Calculated properties

Nb2Pd3Se8 (Pbam), Br on Se's site, site 4h at 0.07 0.38 0.5 by r²SCAN with HSE06 band edges (remark: further charges may be stable) → number of singly occupied orbitals in the +1 charge state 0.00, number of singly occupied orbitals in the 0 charge state 1
Sr3Sc2O6 (I4/mmm), F on O's site, site 8g at 0 0.5 0.08 by r²SCAN with HSE06 band edges (remark: further charges may be stable) → number of singly occupied orbitals in the +1 charge state 0.00, number of singly occupied orbitals in the 0 charge state 1
Ca2Sn (Pnma), Sn vacancy by r²SCAN with HSE06 band edges (remark: further charges may be stable) → number of singly occupied orbitals in the +1 charge state 1, number of singly occupied orbitals in the 0 charge state 2
tetragonal Al2GeSe (I-42d, No. 122), Se on the Al site (Se_Al) by r²SCAN with HSE06 band edges (remark: further charges may be stable) → number of singly occupied orbitals in the 0 charge state 1, number of singly occupied orbitals in the -1 charge state 0.00
cubic KSrCoH6 (F-43m, No. 216), substitutional La impurity at the Sr site (La_Sr) by r²SCAN with HSE06 band edges (remark: further charges may be stable) → number of singly occupied orbitals in the +1 charge state 0.00, number of singly occupied orbitals in the 0 charge state 1
c-BP, substitutional Si impurity at the P site (Si_P) by r²SCAN with HSE06 band edges → number of singly occupied orbitals in the 0 charge state 1, number of singly occupied orbitals in the -1 charge state 0.00
α-V2O5, O vacancy (Vac_O), Wyck. 4e, frac. coords [0.25, 0.1, 0.49] by r²SCAN+rVV10 with HSE06 band edges (remark: further charges may be stable) → number of singly occupied orbitals in the +2 charge state 0.00, number of singly occupied orbitals in the +1 charge state 1
monoclinic LaCuS2 (P21/c, No. 14), Cu on the La site (Cu_La) by r²SCAN with HSE06 band edges → number of singly occupied orbitals in the 0 charge state 0.00, number of singly occupied orbitals in the -1 charge state 1, number of singly occupied orbitals in the -2 charge state 0.00